Compound  Theory  Valence offset (film less substrate) [eV]  Conduction offset (film less substrate) [eV]
C2/m Y2Si2O7(010) on Fm-3m HfO2(111)  r2SCAN+rVV10 with HSE06 band edges  0.280  1.47
InP(110) (F-43m)/SrS2(112) (I4/mcm)  r2SCAN+rVV10 with HSE06 band edges  0.148  -0.845